Calculated properties

With GGA-PBEsol, we obtain for hexagonal La2Co2I (lanthanum cobalt iodide) in P-6m2 a single-crystal elastic constant C33 of 110.2 GPa, a single-crystal elastic constant C44 of 25.81 GPa, a direction-averaged ω_p of 2.228 eV, a Drude ħω_p (ab-plane component) of 2.712 eV, an intraband plasma frequency ω_p (E ∥ c) of 0.435 eV and a direction-averaged resistivity scaling figure of merit (ρ_0λ) of 24.57 10⁻¹⁶ Ω m². Calculations on rhombohedral Cd2InGa3O8 (cadmium indium gallium oxide) in R-3m with GGA-PBEsol yield a single-crystal elastic constant C33 of 302.6 GPa, a single-crystal elastic constant C44 of 47.15 GPa, a Poisson's ratio (Voigt–Reuss–Hill average) of 0.348, a speed of sound (longitudinal, polycrystalline) of 5.905 km s⁻¹, a v_t (polycrystal) of 2.854 km s⁻¹ and a Debye temperature (elastic) of 417.2 K. With HSE, we obtain for trigonal Mo2Ru3Ni intermetallic in P3m1 a single-crystal elastic constant C33 of 535.9 GPa, a single-crystal elastic constant C44 of 118.4 GPa, a Poisson's ratio (Voigt–Reuss–Hill average) of 0.325, a speed of sound (longitudinal, polycrystalline) of 6.351 km s⁻¹, a v_t (polycrystal) of 3.232 km s⁻¹ and a Debye temperature (elastic) of 452.3 K. Calculations on tetragonal InAlSe2 (indium aluminum selenide) in I4/mcm with GGA-PBEsol yield a single-crystal elastic constant C33 of 91.13 GPa, a single-crystal elastic constant C44 of 23.38 GPa, a maximum phonon frequency at Γ (simulation cell) of 424.2 cm-1, a Poisson's ratio (Voigt–Reuss–Hill average) of 0.221, a speed of sound (longitudinal, polycrystalline) of 3.640 km s⁻¹ and a v_t (polycrystal) of 2.178 km s⁻¹. Calculations on RuRh3Al4 in P4/mmm with GGA-PBEsol yield a single-crystal elastic constant C33 of 375.2 GPa, a single-crystal elastic constant C44 of 120.6 GPa, a Poisson's ratio (Voigt–Reuss–Hill average) of 0.263, a speed of sound (longitudinal, polycrystalline) of 6.769 km s⁻¹, a v_t (polycrystal) of 3.838 km s⁻¹ and a Debye temperature (elastic) of 538.7 K. With r²SCAN, we obtain for tetragonal CaRhGa intermetallic in P4/nmm a single-crystal elastic constant C33 of 75.61 GPa, a single-crystal elastic constant C44 of 29.40 GPa, a Poisson's ratio (Voigt–Reuss–Hill average) of 0.242, a speed of sound (longitudinal, polycrystalline) of 4.335 km s⁻¹, a v_t (polycrystal) of 2.528 km s⁻¹ and a Debye temperature (elastic) of 302.3 K. With GGA-PBEsol, we obtain for rhombohedral InSnO2 (indium tin oxide) in R-3m a single-crystal elastic constant C33 of 285.3 GPa, a single-crystal elastic constant C44 of 26.19 GPa, a direction-averaged ω_p of 5.548 eV, a Drude ħω_p (ab-plane component) of 6.618 eV, an intraband plasma frequency ω_p (E ∥ c) of 2.176 eV and a direction-averaged resistivity scaling figure of merit (ρ_0λ) of 18.96 10⁻¹⁶ Ω m². With AM05, we obtain for Pb2Ag2SeTeF2 in P4mm a single-crystal elastic constant C33 of 67.84 GPa, a single-crystal elastic constant C44 of 29.90 GPa, a Poisson's ratio (Voigt–Reuss–Hill average) of 0.336, a speed of sound (longitudinal, polycrystalline) of 3.345 km s⁻¹, a v_t (polycrystal) of 1.663 km s⁻¹ and a Debye temperature (elastic) of 201.8 K. Calculations on trigonal MgLaNi2As2 (magnesium lanthanum nickel arsenide) in P-3m1 with GGA-PBEsol yield a single-crystal elastic constant C33 of 149.5 GPa, a single-crystal elastic constant C44 of 56.99 GPa, a direction-averaged ω_p of 3.827 eV, a Drude ħω_p (ab-plane component) of 3.644 eV, an intraband plasma frequency ω_p (E ∥ c) of 4.170 eV and a direction-averaged resistivity scaling figure of merit (ρ_0λ) of 15.97 10⁻¹⁶ Ω m². Calculations on tetragonal Y3Au2In intermetallic in P4/mmm with GGA-PBEsol yield a single-crystal elastic constant C33 of 107.5 GPa, a single-crystal elastic constant C44 of 41.91 GPa, a Poisson's ratio (Voigt–Reuss–Hill average) of 0.325, a speed of sound (longitudinal, polycrystalline) of 3.684 km s⁻¹, a v_t (polycrystal) of 1.877 km s⁻¹ and a Debye temperature (elastic) of 218.8 K. With GGA-PBEsol, we obtain for tetragonal Ta3Ti2 intermetallic in I4/mmm a single-crystal elastic constant C33 of 193.5 GPa, a single-crystal elastic constant C44 of 32.90 GPa, a direction-averaged ω_p of 6.356 eV, a Drude ħω_p (ab-plane component) of 6.758 eV, an intraband plasma frequency ω_p (E ∥ c) of 5.465 eV and a direction-averaged resistivity scaling figure of merit (ρ_0λ) of 4.788 10⁻¹⁶ Ω m². Calculations on tetragonal B7N4P3 in I-4m2 with GGA-PBEsol yield a single-crystal elastic constant C33 of 513.9 GPa, a single-crystal elastic constant C44 of 255.0 GPa, a Poisson's ratio (Voigt–Reuss–Hill average) of 0.155, an empirically predicted hardness H_V of 34.52 GPa, a speed of sound (longitudinal, polycrystalline) of 13.03 km s⁻¹ and a v_t (polycrystal) of 8.327 km s⁻¹. With GGA-PBEsol, we obtain for hexagonal HfTaCSb in P6_3mc a single-crystal elastic constant C33 of 303.7 GPa, a single-crystal elastic constant C44 of 135.6 GPa, a Poisson's ratio (Voigt–Reuss–Hill average) of 0.268, a speed of sound (longitudinal, polycrystalline) of 4.900 km s⁻¹, a v_t (polycrystal) of 2.758 km s⁻¹ and a Debye temperature (elastic) of 361.4 K. Calculations on Sc4Zr in I4/m with GGA-PBEsol yield a single-crystal elastic constant C33 of 88.45 GPa, a single-crystal elastic constant C44 of 43.02 GPa, a direction-averaged ω_p of 2.868 eV, a Drude ħω_p (ab-plane component) of 2.890 eV, an intraband plasma frequency ω_p (E ∥ c) of 2.824 eV and a direction-averaged resistivity scaling figure of merit (ρ_0λ) of 14.81 10⁻¹⁶ Ω m². With GGA-PBEsol, we obtain for rhombohedral SrPbF6 (strontium lead fluoride) in R-3 a single-crystal elastic constant C33 of 19.30 GPa, a single-crystal elastic constant C44 of 11.49 GPa, a Poisson's ratio (Voigt–Reuss–Hill average) of -0.025, a speed of sound (longitudinal, polycrystalline) of 1.965 km s⁻¹, a v_t (polycrystal) of 1.407 km s⁻¹ and a Debye temperature (elastic) of 163.1 K. Calculations on tetragonal NiIn4Cu2 intermetallic in I4/mmm with GGA-PBEsol yield a single-crystal elastic constant C33 of 122.0 GPa, a single-crystal elastic constant C44 of 47.51 GPa, a Poisson's ratio (Voigt–Reuss–Hill average) of 0.324, a speed of sound (longitudinal, polycrystalline) of 4.059 km s⁻¹, a v_t (polycrystal) of 2.070 km s⁻¹ and a Debye temperature (elastic) of 265.3 K. With GGA-PBEsol, we obtain for tetragonal Cr4Mg intermetallic in I4/m a single-crystal elastic constant C33 of 368.9 GPa, a single-crystal elastic constant C44 of 38.89 GPa, a Poisson's ratio (Voigt–Reuss–Hill average) of 0.365, a speed of sound (longitudinal, polycrystalline) of 6.477 km s⁻¹, a v_t (polycrystal) of 2.984 km s⁻¹ and a Debye temperature (elastic) of 433.9 K. With GGA-PBEsol, we obtain for trigonal Hf3V3C2N4 in P3m1 a single-crystal elastic constant C33 of 461.8 GPa, a single-crystal elastic constant C44 of 185.2 GPa, a Poisson's ratio (Voigt–Reuss–Hill average) of 0.257, a speed of sound (longitudinal, polycrystalline) of 6.926 km s⁻¹, a v_t (polycrystal) of 3.962 km s⁻¹ and a Debye temperature (elastic) of 605.4 K. With GGA-PBEsol, we obtain for RbCd4P2Bi in R-3m a single-crystal elastic constant C33 of 48.03 GPa, a single-crystal elastic constant C44 of 11.43 GPa, a Poisson's ratio (Voigt–Reuss–Hill average) of 0.312, a speed of sound (longitudinal, polycrystalline) of 3.089 km s⁻¹, a v_t (polycrystal) of 1.616 km s⁻¹ and a Debye temperature (elastic) of 178.7 K. Calculations on rhombohedral SrCaPt3Zn intermetallic in R3m with GGA-PBEsol yield a single-crystal elastic constant C33 of 189.2 GPa, a single-crystal elastic constant C44 of 33.94 GPa, a Poisson's ratio (Voigt–Reuss–Hill average) of 0.316, a speed of sound (longitudinal, polycrystalline) of 4.001 km s⁻¹, a v_t (polycrystal) of 2.074 km s⁻¹ and a Debye temperature (elastic) of 260.5 K. Calculations on rhombohedral GeTiO3 in R-3 with GGA-PBEsol yield a single-crystal elastic constant C33 of 17.06 GPa, a single-crystal elastic constant C44 of 2.11 GPa and a Poisson's ratio (Voigt–Reuss–Hill average) of 0.270. With LDA, we obtain for Zn2OS in I-42d a single-crystal elastic constant C33 of 151.4 GPa, a single-crystal elastic constant C44 of 61.71 GPa, a Poisson's ratio (Voigt–Reuss–Hill average) of 0.349, a speed of sound (longitudinal, polycrystalline) of 5.788 km s⁻¹, a v_t (polycrystal) of 2.784 km s⁻¹ and a Debye temperature (elastic) of 380.4 K. Calculations on tetragonal Cs2MgI4 (cesium magnesium iodide) in I4/mmm with BLYP yield a single-crystal elastic constant C33 of 16.40 GPa, a single-crystal elastic constant C44 of 2.95 GPa, a Poisson's ratio (Voigt–Reuss–Hill average) of 0.292, a speed of sound (longitudinal, polycrystalline) of 1.953 km s⁻¹, a v_t (polycrystal) of 1.058 km s⁻¹ and a Debye temperature (elastic) of 94.07 K. Calculations on V4WC4 in I4/m with GGA-PBEsol yield a single-crystal elastic constant C33 of 622.1 GPa, a single-crystal elastic constant C44 of 147.7 GPa, a Poisson's ratio (Voigt–Reuss–Hill average) of 0.229, a speed of sound (longitudinal, polycrystalline) of 8.109 km s⁻¹, a v_t (polycrystal) of 4.809 km s⁻¹ and a Debye temperature (elastic) of 741.1 K.